{"formula": "Si-site vacancy in the interface region of SiO2 on a 4H-SiC(1-100) substrate", "case": "at a depth of 2.1 Å in the 4H-SiC from interface 2, site bound to 4 C", "xc": "TASK", "remark": "one site in one model; a metastable level in HSE06; the defect moves or rebonds away from this site; includes a wider rearrangement of the stack; the same calculation in HSE06 missed its lab check", "transition level above valence band of 4H-SiC (0/-1) [eV]": 1.86}